compound & space group & theory & result \\
\hline
Sc$_{2}$MgNi$_{2}$ & Immm & r2SCAN & PDOS(E$_{F}$) of scandium 3d orbitals per eV per atom of Sc 0.92; PDOS(E$_{F}$) of nickel 3d orbitals per eV per atom of Ni 0.32 \\
ZrAgZn & P6$_{3}$/mmc & r2SCAN & elastic shear modulus 42.8 GPa; Young's modulus 114 GPa; ν 0.33; ρ 8.31 g/cc; K 110 GPa; universal anisotropy index A^U 1.5 \\
CaScB$_{4}$ & P6/mmm & r2SCAN & absolute value of eQV_zz/h at the scandium nucleus 6.69 MHz; highest ν$_{NQR}$(Sc) 1.43 MHz; principal component of the electric field gradient at the boron site 0.81 ×10²¹ V/m²; quadrupole asymmetry parameter for boron 0.00; absolute value of eQV_zz/h at the boron nucleus 0.794 MHz; highest ν$_{NQR}$(B) 0.397 MHz \\
RbTlB$_{2}$Cl$_{8}$ & P-3 & r2SCAN shifted to the HSE06 gap+SOC & long-wavelength limit of the optical refractive index n$_{∞}$ 1.72; high-frequency dielectric constant 2.97; refractive index n (λ = 589 nm) 1.75; long-wavelength birefringence 0.010; birefringence (λ = 589 nm) 0.012; Abbe coefficient 40 \\